Compound; Method; Remark; Result
the reaction Mo(NH2)Br4* → MoBr4* + NH2* on Mo/N-terminated β-Mo2N(001); rev-vdW-DF2; -; "Mo-N distance in the transition state (breaking bond) 2.50 Å; magnitude of the transition state's imaginary frequency (rigid slab) 184 cm-1; net Bader charge on the adsorbate in the transition state -1.34 e; zero-point correction to the forward barrier -0.03 eV"
Mo(CO)2(NO)(ads) → Mo(CO)2(ads) + NO(ads) on Mo(321); rev-vdW-DF2; the saddle has no imaginary mode on a rigid slab; "Mo-N distance in the transition state (breaking bond) 3.32 Å; net Bader charge on the adsorbate in the transition state -3.44 e; zero-point correction to the forward barrier -0.01 eV"
Mo adatom formation via Mo(N(CH3)2)* → Mo* + N(CH3)2* on the Si-terminated (110) face of Mo3Si; rev-vdW-DF2; -; "Mo-N distance in the transition state (breaking bond) 3.45 Å; magnitude of the transition state's imaginary frequency (rigid slab) 115 cm-1; net Bader charge on the adsorbate in the transition state -0.55 e; zero-point correction to the forward barrier -0.03 eV"